Calculated properties

Q: What does r²SCAN+rVV10//rev-vdW-DF2 give for a chemisorbed O atom on cyclopentadienyl-modified Rh(111) (1.9 ligands/nm²) (1.57 nm² of surface per periodic cell) (remark: the same calculation in rev-vdW-DF2 missed its lab check on clean surfaces; the slab's lower magnetic state isn't used)?
A: The formation energy ΔEf with respect to gaseous H₂O and H₂ is 0.15 eV.

Q: What does HISS give for N on O's site in amorphous InGaZnO4 of low density (5.24 g/cm³) (at an O site originally bonded to Ga at 1.81 Å, Ga at 1.85 Å, Zn at 2.01 Å, Fermi level at the conduction band minimum, against ½N2 and ½O2) (remark: a learned potential made the glass; not checked against measurements, and a related check on crystals missed; one site in one model; may include the glass's own relaxation)?
A: The defect formation energy E^f[X^q] for q = +1 is 6.51 eV.